C1 Ti1 (P63/mmc)
functional: r²SCAN
formation energy per atom: -0.83 eV/atom
experiment: C1 Ti1 (NaCl type, Fm-3m): formation enthalpy = -183.8 kJ/mol

K2MnAs2O6 (P21)
functional: r²SCAN+U
formation energy per atom: -1.84 eV/atom

Fe2 Lu1 P2 (I4/mmm)
functional: r²SCAN
formation energy per atom: -0.86 eV/atom

Mg1 O6 V2 (R-3)
functional: r²SCAN
formation energy per atom: -2.60 eV/atom
experiment: Mg1 O6 V2 (C2/m): formation enthalpy = -2208.3 kJ/mol (298 K)

Ba2Pr2Bi3 (R-3m)
functional: r²SCAN+rVV10
formation energy per atom: -1.03 eV/atom

CuNi2Se6 (Pnnm)
functional: r²SCAN
formation energy per atom: -0.26 eV/atom

ordered Hg0.5Zn0.5O (R-3m)
functional: HSE
formation energy per atom: -0.82 eV/atom

Cr1 Mo3 Si8 (P4/mmm)
functional: r²SCAN
formation energy per atom: -0.40 eV/atom

O6 Sb1 Sr1 Ta1 (P312)
functional: HSE
formation energy per atom: -2.48 eV/atom

He1 La8 N8 (F-43m)
functional: r²SCAN
formation energy per atom: -1.36 eV/atom

CsCu2VS4 (P2221)
functional: r²SCAN+rVV10
formation energy per atom: -0.97 eV/atom

CsCaAs (P4/nmm)
functional: r²SCAN+rVV10
formation energy per atom: -1.08 eV/atom

Ca2 Cs2 F7 Rb1 (I4/mmm)
functional: r²SCAN+rVV10
formation energy per atom: -3.64 eV/atom

In2 S4 Sr1 (Pnma)
functional: r²SCAN+rVV10
formation energy per atom: -1.31 eV/atom

As7 Cu23 Po1 S32 Zn1 (Cm)
functional: r²SCANh
formation energy per atom: -0.30 eV/atom

Nb2 Si1 Te4 (P21/c)
functional: r²SCAN+rVV10
formation energy per atom: -0.56 eV/atom

B1 Be7 Co4 Nb3 (Fm-3m)
functional: r²SCAN
formation energy per atom: -0.29 eV/atom

Al1 Ca3 O1 (Pm-3m)
functional: r²SCAN
formation energy per atom: -1.40 eV/atom

Co2 P5 Si1 (C2/m)
functional: r²SCAN
formation energy per atom: -0.38 eV/atom

Cu1 Hf31 N32 (Pm-3m), no spin
functional: r²SCAN
formation energy per atom: -1.82 eV/atom

Na2 Rb1 (Fd-3m)
functional: r²SCAN
formation energy per atom: 0.00 eV/atom

Mg3 O16 Ru1 W4 (P-1)
functional: r²SCAN+U
formation energy per atom: -2.36 eV/atom

Ba1 Bi1 Re3 Zr4 (P4/nmm)
functional: GGA-PBEsol
formation energy per atom: -0.36 eV/atom

Mg1 O4 Se1 Th2 (P4/mmm)
functional: r²SCAN
formation energy per atom: -3.23 eV/atom

Cs4TiSiAs4 (I222)
functional: r²SCAN+rVV10
formation energy per atom: -0.73 eV/atom

Cs2 F13 K3 Mg4 (I4/mmm)
functional: r²SCAN+rVV10
formation energy per atom: -3.55 eV/atom

La2 N1 O1 (P4/mmm)
functional: r²SCAN
formation energy per atom: -2.35 eV/atom

Mg3 O16 W4 (P-1)
functional: r²SCAN+U
formation energy per atom: -2.30 eV/atom

Au2 C2 Zr3 (R-3m)
functional: r²SCAN
formation energy per atom: -0.82 eV/atom

LiBiO3 (R-3)
functional: r²SCAN
formation energy per atom: -1.29 eV/atom

As2 Ge2 Ir6 K1 Si2 Sr2 (I4/mmm)
functional: r²SCAN
formation energy per atom: -0.73 eV/atom

B-Nb2O5
functional: r²SCAN
formation energy per atom: -2.89 eV/atom
experiment: Nb2O5 (high-temperature form, P2/m): formation enthalpy = -454 kcal/mol (298 K)